| Compound | Space group | Method | Remark | Energy of mixing from Rb2Mg3GeP4 and K2Mg3GeP4 in the C222 structure [meV/atom] |
|---|---|---|---|---|
| Mg₃RbKGeP₄ | P2 | LDA | doubtful: it includes the strain energy of another functional's geometry | 0.662 |